{"compound": "NbS2F2", "space_group": "P-1", "system": "sheet, 1 layer", "method": "r2SCAN+D3(BJ)-ATM+SOC", "formation energy [eV atom⁻¹]": -2.05}
{"compound": "Ga4 Pt3 Sr1", "space_group": "P4/mmm", "method": "PET-OMat-S (machine-learned potential)", "formation energy [eV atom⁻¹]": -0.73}
{"compound": "VCu7Ru", "space_group": "Imm2", "method": "GGA-PBEsol", "formation energy [eV atom⁻¹]": 0.10}
{"compound": "Cu4 Pd1 Zn5", "space_group": "P4/mmm", "method": "HSE", "remark": "doubtful: it includes the strain energy of another functional's geometry", "formation energy [eV atom⁻¹]": -0.23}
{"compound": "KLiRhF6", "space_group": "P312", "method": "r2SCAN+D3(BJ)", "remark": "doubtful: it includes the strain energy of another functional's geometry", "formation energy [eV atom⁻¹]": -2.42}
{"compound": "Co3 Ge4 Nb1 Ni1 W3", "space_group": "Pm", "method": "GGA-PBEsol", "formation energy [eV atom⁻¹]": -0.20}
{"compound": "orthorhombic InS", "space_group": "Pnnm", "method": "r²SCAN", "formation energy [eV atom⁻¹]": -0.70, "experiment": "formation enthalpy -32 kcal/mol (298 K)"}
{"compound": "AgAuAl2", "space_group": "P-1", "method": "r²SCAN", "formation energy [eV atom⁻¹]": -0.21}
{"compound": "barium cobaltate", "space_group": "Cmcm", "method": "r²SCAN", "formation energy [eV atom⁻¹]": -1.91}
{"compound": "Ca1 Cl6 Rb1 V1", "space_group": "P312", "method": "r²SCAN", "formation energy [eV atom⁻¹]": -2.11}
{"compound": "Rb3ErP2O8", "space_group": "P-3m1", "method": "SevenNet-0 (machine-learned potential)", "formation energy [eV atom⁻¹]": -2.62}
{"compound": "Ba2 Ca1 O12 Pb1 Ti4", "space_group": "Fmm2", "method": "GGA-PBEsol", "formation energy [eV atom⁻¹]": -3.00}
{"compound": "Ba2Pd6GaAs", "space_group": "R-3m", "method": "r2SCAN+SOC", "remark": "doubtful: it includes the strain energy of another functional's geometry", "formation energy [eV atom⁻¹]": -0.71}
{"compound": "C1 Nb2 Sb1", "space_group": "R-3m", "method": "MS-PBEl", "remark": "doubtful: it includes the strain energy of another functional's geometry", "formation energy [eV atom⁻¹]": -0.43}
{"compound": "Cu1 Sc1 Se2 Sn1 Te1", "space_group": "Cmcm", "method": "HSE", "remark": "doubtful: it includes the strain energy of another functional's geometry", "formation energy [eV atom⁻¹]": -0.89}
{"compound": "Ag4 As3 Sb1 Se8", "space_group": "R-3m", "method": "GGA-PBEsol", "formation energy [eV atom⁻¹]": -0.10}
{"compound": "Mo1 Nb2 Si2", "space_group": "P4/mbm", "method": "DFT-LDA", "remark": "doubtful: it includes the strain energy of another functional's geometry", "formation energy [eV atom⁻¹]": -0.59}
{"compound": "strontium scandate", "space_group": "Cmcm", "method": "rMS-RPBEl", "remark": "doubtful: it includes the strain energy of another functional's geometry", "formation energy [eV atom⁻¹]": -3.19}
{"compound": "Ag5 Zr1", "space_group": "P4/mmm", "method": "r2SCAN+SOC", "remark": "doubtful: it includes the strain energy of another functional's geometry", "formation energy [eV atom⁻¹]": 0.00}
{"compound": "Pt3Si", "space_group": "Pnma", "method": "r²SCAN", "formation energy [eV atom⁻¹]": -0.53, "experiment": "Pt3Si (phase not stated): formation enthalpy -210.9 kJ/mol"}
{"compound": "YScVAsO8", "space_group": "I-4m2", "method": "revTPSS", "formation energy [eV atom⁻¹]": -2.59}
{"compound": "Al1 C2 P1 V4", "space_group": "P-6m2", "method": "GGA-PBEsol", "formation energy [eV atom⁻¹]": -0.70}
{"compound": "Co3 Mn3 Si2", "space_group": "R3m", "method": "PET-OMat-S (machine-learned potential)", "formation energy [eV atom⁻¹]": -0.43}
{"compound": "Cr4 Mo3 V2", "space_group": "P-3m1", "method": "HSE", "remark": "doubtful: it includes the strain energy of another functional's geometry", "formation energy [eV atom⁻¹]": 0.40}
{"compound": "Ge1 Ni1 V1", "space_group": "Pnma", "method": "OFR2", "remark": "doubtful: it includes the strain energy of another functional's geometry", "formation energy [eV atom⁻¹]": -0.34}
{"compound": "ZrRuSb", "space_group": "F-43m", "method": "PET-OMat-S (machine-learned potential)", "formation energy [eV atom⁻¹]": -0.55}
{"compound": "Ge4 Ni1 Pd1 Pt6", "space_group": "Pm", "method": "HSE", "formation energy [eV atom⁻¹]": -0.53}
{"compound": "Y2LuAu5", "space_group": "Amm2", "method": "HSE", "formation energy [eV atom⁻¹]": -0.84}
{"compound": "Sc8 Se1 Te11", "space_group": "C2", "method": "GGA-PBEsol", "formation energy [eV atom⁻¹]": -1.27}
{"compound": "Ag3 Au1 Pd4 V4", "space_group": "C2", "method": "PET-OMat-S (machine-learned potential)", "formation energy [eV atom⁻¹]": -0.01}
{"compound": "S1 Se5 Sn2 Zr1", "space_group": "Cm", "method": "DFT-LDA", "remark": "doubtful: it includes the strain energy of another functional's geometry", "formation energy [eV atom⁻¹]": -0.66}
{"compound": "Al1 Ba1 Mg1 Pt2", "space_group": "I-4m2", "method": "HSE", "remark": "doubtful: it includes the strain energy of another functional's geometry", "formation energy [eV atom⁻¹]": -0.91}